1. FeCo2B (space group No. 62): r2SCAN maximum local moment m_max 2.79 Bohr magnetons, magnetisation μ0M 1.70 T, unsigned degree of spin polarisation at EF 55 %
2. Ba2PbTiO6 (space group No. 225): an optimally tuned hybrid (PBE-based, with a spin-orbit correction) calculated band gap indirectness (E_dir − Eg) from the optimally tuned hybrid 0.06 eV
3. Ca9Pd (space group No. 162): r2SCAN photon-energy span of the optically clear window above the lowest-lying plasmon mode 0.00 eV, width of the hyperbolic energy window 0.00 eV, chroma √(a*² + b*²) 9, CIE L* 90, a* value -2, b* (yellowness/blueness) 9
4. (11-20)-oriented CuTe2 surface (space group No. 164): r²SCAN+rVV10 surface energy per unit area 0.47 J/m2